crystal, space group, theory, result
B2 barium sulphide, -, r2SCAN+rVV10, Ba 5p electron count per atom (filled states) 6.0; occupied Ba 5p band centre relative to the VBM -12.48 eV; S 3p electron count per atom (filled states) 5.5; occupied S 3p band centre relative to the VBM -1.27 eV
In(SeH)Se, Pc, r2SCAN+rVV10, CB effective mass mn* within the layers 0.18 m0; electron density-of-states effective mass 0.18 m0; conduction-band effective DOS at 300 K 2e+18 per cm³; gap to the next-higher conduction band 1.26 eV; hole eff. mass 0.99 m0; in-plane hole effective mass 0.70 m0
InNb₄S₈, F-43m, r²SCAN, EFG tensor eigenvalue Vzz for In 0.00 ×10²¹ V/m²; EFG tensor eigenvalue Vzz for Nb 1.87 ×10²¹ V/m²; asymmetry parameter of the electric field gradient at Nb 0.00; absolute value of eQV_zz/h at the niobium nucleus 14.4 MHz; highest NQR transition frequency for Nb 2.41 MHz
In₄Sn, C2/m, r²SCAN, In 5s electron count per atom (filled states) 1.3; band center ε_5s − EF of occupied In states -4.52 eV; In 5p electron count per atom (filled states) 1.7; band center ε_5p − EF of occupied In states -3.69 eV; Sn 5s electron count per atom (filled states) 1.6; band center ε_5s − EF of occupied Sn states -6.53 eV